DFT results

With r²SCAN, we obtain for neutral interstitial Pt (Pt_i) in PtSe in P4_2/m (32-atom cell, Pt-rich) an E_f of 3.15 eV. With PBEsol, we obtain for a neutral missing Na atom (v_Na) in sodium chromate(VI) (Na2CrO4) in I-42m (28-atom cell, from the pure elements) an E_f of 4.90 eV.